According to DFT (r2SCAN), FeCo8 in I4/mmm (-1.6% uniaxial deformation along [100]) has a density of states within about 0.2 eV of the Fermi level of 0.689 states/eV per atom, a spin polarisation near the Fermi level of -64.19 % and a largest spin moment on one atom of 2.805 μB. According to DFT (r2SCAN), Ni2SSe in P-4m2 has a density of states within about 0.2 eV of the Fermi level of 0.496 states/eV per atom and a mean Fermi velocity of 1.440 10⁵ m/s. At the DFT (r2SCAN) level, HfZr2In in P4/mmm shows a density of states within about 0.2 eV of the Fermi level of 0.795 states/eV per atom, a shear modulus (Hill average) of 58.46 GPa, a Young's modulus (Hill average) of 147.7 GPa, an elastic constant C11 of 153.5 GPa, an elastic constant C12 of 75.81 GPa and an elastic constant C13 of 80.52 GPa. According to mBEEF, Sr2CoPd3Ga4 in P-4m2 has a density of states within about 0.2 eV of the Fermi level of 0.464 states/eV per atom, a spin polarisation near the Fermi level of 5.24 % and a largest spin moment on one atom of 1.681 μB. At the OFR2 level, NiPt2Cu3 in Pmmm shows a density of states within about 0.2 eV of the Fermi level of 0.752 states/eV per atom, a spin polarisation near the Fermi level of -37.33 % and a largest spin moment on one atom of 0.730 μB. According to DFT (r2SCAN), V2Fe3Sn3 in Pmmm (using the Mn2Fe3Sn3 cell parameters) has a density of states within about 0.2 eV of the Fermi level of 0.594 states/eV per atom, a spin polarisation near the Fermi level of -19.46 % and a largest spin moment on one atom of 2.621 μB. According to DFT (PBEsol), Ba6MgCu in I4/mmm has a density of states within about 0.2 eV of the Fermi level of 1.304 states/eV per atom, a shear modulus (Hill average) of 8.52 GPa, a Young's modulus (Hill average) of 20.84 GPa, an elastic constant C11 of 22.35 GPa, an elastic constant C12 of 9.88 GPa and an elastic constant C13 of 6.93 GPa. At the optB88-vdW+SOC level, Y2MnNi4Sb3 in P-4m2 shows a density of states within about 0.2 eV of the Fermi level of 0.627 states/eV per atom, a largest spin moment on one atom of 3.322 μB and a largest orbital moment on one atom, in size of 0.028 μB.